Simulation summary

- CH2C(C)CH on θ-CuAl2(101), Al/Cu termination: r²SCAN+rVV10//rev-vdW-DF2 (remark: the same calculation in rev-vdW-DF2 missed its lab check) formation energy (against CH4(g) and H2(g)) 5.74 eV
- SiH3SiHSiH3 adsorbed on (112)-oriented, Si-terminated tetragonal MoSi2 after prior adsorption of 5.6 I atoms/nm², 1.24 nm² surface supercell: r²SCAN+rVV10//rev-vdW-DF2 (remark: the same calculation in rev-vdW-DF2 missed its lab check on clean surfaces; the surface itself rearranges; the layer rearranges into a higher form than its reference, and a lower one may exist; the search may have missed a lower arrangement of the layer) formation energy (against SiH4(g) and H2(g)) -0.11 eV, change in adsorption energy from the clean surface (positive if weaker) 0.98 eV
- substitutional chlorine impurity (Cl_O) in an amorphous oxide of Ga and Zn in the atomic ratio 5:1, site-averaged, Fermi level at the conduction band minimum (n-type limit), ½Cl2 and ½O2 references: HSE06 (relaxed in HSE06) (remark: a learned potential made the glass; not checked against measurements) formation energy (charge +1) 3.23 eV, formation energy (charge -1) 3.16 eV
- CHNH2 on the Al-terminated (110) surface of D0₂₃ ZrAl3: optB88-vdW//rev-vdW-DF2 (remark: the same calculation in rev-vdW-DF2 missed its lab check) formation energy (against CH4(g), NH3(g) and H2(g)) 1.18 eV
- F on O's site in amorphous In-Ga oxide (In:Ga = 2:1), at an O site originally bonded to In at 2.12 Å, In at 2.15 Å, In at 2.24 Å, In at 2.26 Å, Fermi level at the conduction band minimum, against ½F2 and ½O2: HSE06 (relaxed in HSE06) (remark: a learned potential made the glass; not checked against measurements; one site in one model; it settled at another place or with other bonds; includes a lasting rearrangement of the glass) formation energy (charge +1) -1.64 eV
- interstitial-type H defect near the boundary of non-crystalline La2O3 on non-crystalline SiO2, 2.8 Å deep in amorphous La2O3 measured from interface 1, +1 state with 1 La and 1 O neighbours, -1 state with 4 La neighbours, EF = E_VBM of a-La2O3, relative to free H2 molecules: HISS (remark: one site in one model; not converged with the cell's size; its depth differs with its charge; not checked against measurements) formation energy (charge -1) 3.78 eV
- CCF/Ir(100): optB88-vdW//rev-vdW-DF2 (remark: the same calculation in rev-vdW-DF2 missed its lab check) formation energy (against CH4(g), HF(g) and H2(g)) 2.66 eV
- adsorbed H atom on the Si-terminated (111) surface of NiSi2 carrying 10.4 preadsorbed Si per nm², 1.15 nm² surface supercell: RPBE//rev-vdW-DF2 (remark: the same calculation in rev-vdW-DF2 missed its lab check on clean surfaces) formation energy (against H2(g)) -0.51 eV, change in adsorption energy from the clean surface (positive if weaker) -0.29 eV
- fluorine interstitial defect in amorphous In-Ga-Zn oxide of metal composition In:Ga:Zn = 1:1:2, at a site where it rests at charge -1 as a fluoride ion, with F bonded to In at 2.14 Å, In at 2.22 Å, In at 2.36 Å, Zn at 2.42 Å, Fermi level at the conduction band minimum, against ½F2: HISS (remark: a learned potential made the glass; not checked against measurements; one site in one model) formation energy (charge -1) -3.35 eV
- aluminum substituting for hafnium near the interface of amorphous HfO2 on amorphous Al2O3, 5.5 Å into the amorphous HfO2 from interface 2, at a site bonded to 6 O, Fermi level at the VBM of amorphous HfO2, against fcc Al and hcp Hf: hybrid DFT (HSE06) (remark: one site in one model; a hybrid's energy for a metal is a doubtful reference; not checked against measurements) formation energy (charge +1) 2.96 eV, formation energy (charge 0) 4.36 eV, formation energy (charge -1) 5.18 eV
- single aluminum vacancy near the interface of fully strained Al0.25Ga0.75N on (0001)-oriented GaN, 6.1 Å into the Al0.25Ga0.75N from interface 2, the N face, (000-1), of GaN against Al0.25Ga0.75N, at a site bonded to 4 N, Fermi level at the VBM of GaN, against fcc Al: hybrid DFT (HSE06) (remark: one site in one model; a broken-symmetry spin state; a hybrid's energy for a metal is a doubtful reference; not checked against measurements) formation energy (charge +1) 9.08 eV
- adsorbed HCOO on Mo(321) with preadsorbed F at 10.8 atoms/nm², 1.11 nm² surface supercell: rev-vdW-DF2 (remark: this method missed its lab check on clean surfaces) formation energy (against H2O(g), CH4(g) and H2(g)) 1.04 eV, change in adsorption energy from the clean surface (positive if weaker) 1.47 eV
- SiH2I on Ni/Si-terminated NiSi(111) with 2.6 preadsorbed PF3 per nm², 1.16 nm² surface supercell: r²SCAN+rVV10//rev-vdW-DF2 (remark: the same calculation in rev-vdW-DF2 missed its lab check on clean surfaces) formation energy (against SiH4(g), HI(g) and H2(g)) -1.87 eV, change in adsorption energy from the clean surface (positive if weaker) 0.08 eV
- SiH3 adsorbed on silicon-terminated IrSi(011) (lattice axes b < a < c) with a precoverage of 5.7 F per nm², 1.57 nm² surface supercell: r²SCAN+rVV10//rev-vdW-DF2 (remark: the same calculation in rev-vdW-DF2 missed its lab check on clean surfaces; the surface itself rearranges; the layer rearranges into a lower form than its reference; an adsorbed state may be short-lived) formation energy (against SiH4(g) and H2(g)) -1.81 eV
- interstitial O near the HfO2/Ge(001) interface, 0.5 Å into the Ge from interface 1, the upper (001) face of Ge against HfO2, bonded to 2 Ge at charge +2, bonded to 1 Ge + 1 Hf at charge -2, Fermi level at the VBM of Ge, against O2 molecules: DFT (r2SCAN) (remark: one site in one model; the defect moves or rebonds away from this site; its depth differs with its charge; not checked against measurements) formation energy (charge -1) -1.86 eV, formation energy (charge -2) -1.76 eV
- O vacancy in amorphous Sn–Zn–O with a cation ratio Sn:Zn of 1:1, site average, EF at the conduction-band edge, referenced to ½O2: DD-PBE0 (remark: a learned potential made the glass; not checked against measurements; some of its traps are shallow in r2SCAN, and may ionise in a larger cell) formation energy (charge 0) 3.16 eV
- Cl interstitial in amorphous Ga-Zn-O (Ga:Zn = 2:1), site where it sits as a chloride ion in charge state -1, Cl bonded to Zn at 2.25 Å and Ga at 2.55 Å, EF at the CBM, relative to ½Cl2: HSE06 (relaxed in HSE06) (remark: a learned potential made the glass; not checked against measurements; one site in one model; includes a lasting rearrangement of the glass) formation energy (charge -1) -1.23 eV
- SiH3 adsorbed on Si-terminated tetragonal WSi2(112) precovered with 4.0 N(CH3)2 per nm², 1.24 nm² surface supercell: optB88-vdW//rev-vdW-DF2 (remark: the same calculation in rev-vdW-DF2 missed its lab check on clean surfaces) formation energy (against SiH4(g) and H2(g)) -0.47 eV
- CHCHC adsorbed on the Ru/Si-terminated (110) facet of RuSi with CsCl-type structure at an Si precoverage of 14.4 per nm², 0.97 nm² surface supercell: optB88-vdW//rev-vdW-DF2 (remark: the same calculation in rev-vdW-DF2 missed its lab check on clean surfaces) formation energy (against CH4(g) and H2(g)) 3.43 eV, change in adsorption energy from the clean surface (positive if weaker) -0.36 eV
- interstitial O near the interface of amorphous HfO2 on monolayer MoS2, 3.7 Å into the amorphous HfO2 from interface 2, bonded to 1 Hf + 1 O at charge +1, bonded to 3 Hf at charge -2, Fermi level at the VBM of monolayer MoS2, against O2 molecules: HSE06+D3(BJ) (remark: one site in one model; its depth differs with its charge; not checked against measurements) formation energy (charge +1) 0.91 eV, formation energy (charge -2) 3.29 eV
- C interstitial near the 4H-SiC(11-20)/nitrided SiO2 interface, 0.9 Å into the 4H-SiC from interface 2, bonded to 1 O at charge +2, bonded to 1 N + 3 Si at charge -2, Fermi level at the VBM of 4H-SiC, against graphite: hybrid DFT (HSE06) (remark: one site in one model; not converged with the cell's size; its depth differs with its charge; not checked against measurements) formation energy (charge +2) 3.62 eV
- SiH3 adsorbed on Si-terminated MnP-type RhSi(011) (axes b < a < c) precovered with 4.4 PF3 per nm², 1.58 nm² surface supercell: RPBE//rev-vdW-DF2 (remark: the same calculation in rev-vdW-DF2 missed its lab check on clean surfaces) formation energy (against SiH4(g) and H2(g)) 0.46 eV
- BF2/Rh(100): r²SCAN+rVV10//rev-vdW-DF2 (remark: the same calculation in rev-vdW-DF2 missed its lab check) formation energy (against HF(g), BH3(g) and H2(g)) -3.94 eV
- dmap adsorbed on Al-terminated Ni2Al3(10-11), dmap: 1-dimethylamino-2-propoxide: RPBE//rev-vdW-DF2 (remark: the same calculation in rev-vdW-DF2 missed its lab check) formation energy (against CH4(g), H2O(g), NH3(g) and H2(g)) 4.23 eV